First-principles data

We ran SCAN+rVV10 on a N dopant on a S site in a sheet of NiSeS (12.5% N substitution) and found that its N(E) within ~0.4 eV of E_F is 0.471 states/eV per atom.